First-principles data

When Ca2InSbO6 (C2/m) (+0.8% biaxial strain in the (100) plane) is calculated with r2SCAN (remark: without LO-TO splitting), the top zone-centre optical mode is 733 cm-1. We ran MACE-MPA-0+D3(BJ) (machine-learned potential) on C2ZnN2S2 (P21/c) (remark: without LO-TO splitting) and found that its top zone-centre optical mode is 2144 cm-1. When NbTiSi2 (Amm2) is calculated with HSE06 (remark: without LO-TO splitting), the top zone-centre optical mode is 464 cm-1. When SnZnSe2 (R3m) is calculated with rVV10 (remark: without LO-TO splitting), the top zone-centre optical mode is 224 cm-1.